First-principles data

## orthorhombic Cs$_2$Au$_2$SnS$_4$ in Fddd, neutral gold vacancy, 36 atoms/cell
r2SCAN meta-GGA results
net spin magnetic moment per cell: 1 μ_B
largest local magnetic moment (spin contribution): 0.213 μ_B